Simulation summary

1. initially bare Ru(10-10), after adsorbing 4.4 O per nm², 0.92 nm² cell: r²SCAN+rVV10 (remark: r2SCAN+rVV10's magnetism here may be an artefact) number of broken back bonds in the cell 0.0
2. AlN(0001) with 75% of the surface Al atoms terminated by NH2 and 25% by NH3, after adsorption of 1.0 HF/nm², A = 1.00 nm² per surface cell: r²SCAN+rVV10 (remark: the polar slab has an unscreened field) number of broken back bonds in the cell 0.0